Crystal & Space group & System & Functional & Result \\
\hline
ZnSn$_2$O$_3$ & No. 59 & - & GW (G0W0@r2SCAN) & theoretical widest gap near the Fermi level 1.643 eV; theoretical gap between filled and empty levels 1.643 eV \\
Ag$_2$CaS$_2$ & No. 164 & (11$\bar{2}$0) face, 8.3 Å slab & r2SCAN+SOC & theoretical band gap 1.34 eV \\
GaMg$_2$SbN$_4$ & No. 31 & Au replacing Mg, 1-in-8 replacement & optB88-vdW & net spin moment of the cell 0.999 μB; largest spin moment on one atom 0.292 μB \\
HfK$_2$H$_2$F$_4$ & No. 38 & - & DD-PBE0 & theoretical band gap 6.43 eV \\
YPd2Si & P63/mmc & (10-10) surface, 7.3 Å film & SCAN+rVV10 & density of states within about 0.2 eV of the Fermi level 0.729 states/eV per atom \\
Ca3InN3 & P63/m & (0001) surface, 12.5 Å film & HSE06 & surface energy 0.56 J/m2 \\
Mo$_2$Ag$_6$O$_7$F$_3$Cl & No. 156 & S replacing O (site 2 of 3), 1-in-14 replacement & r2SCAN & lattice constant a 7.498 Å; lattice constant c 5.966 Å; mean distance from the doped site to its nearest neighbour 2.283 Å; change in volume per atom 2.512 % \\
YB4 & P4/mbm & Ta substituting for Y, 1 in 8 & r2SCAN & density of states within about 0.4 eV of the Fermi level 0.125 states/eV per atom \\
Ga$_5$InMg$_6$ & No. 12 & (010) face, 19.3 Å slab & r2SCAN & work function 3.81 eV \\
Al5P2Sb3 & I-4m2 & neutral Cu interstitial, 50-atom cell, from the pure elements & r2SCAN & formation energy 1.80 eV \\
Po & R-3m & (10-10) surface, 5.5 Å film & PET-MAD-S 1.6 (machine-learned potential) & surface energy 0.33 J/m2 \\
Al$_4$CoTi & No. 38 & - & optB88-vdW & density of states within about 0.4 eV of the Fermi level 0.561 states/eV per atom \\
Zn$_2$AgZr & No. 225 & - & PET-OMat-S (machine-learned potential) & lowest optical phonon at the zone centre (negative if imaginary) 117.6 cm⁻¹ \\
NiSe$_2$ & No. 164 & nanosheet, 3-layer slab & r2SCAN & work function 5.21 eV \\
SnAu$_4$Sr & No. 216 & - & r2SCAN & lattice constant a 8.023 Å \\
fergusonite TaYO$_4$ & No. 15 & (110) face, 9.5 Å slab & r2SCAN & surface energy 1.24 J/m2 \\